## triclinic CF5NS2 (P-1), biaxially strained by +2% in the (100) plane, cell otherwise fixed
HSE06+D3 results
mean distance to the nearest neighbour: 1.492 Å
shortest distance from C to its first shell of neighbours: 1.216 Å
longest distance from C to its first shell of neighbours: 1.216 Å

## orthorhombic Mn5Ir (Amm2), in the unit cell of Mn5Ni
r2SCAN results
mean distance to the nearest neighbour: 2.401 Å
mean distance from the Ir site to its 12 nearest neighbours: 2.483 Å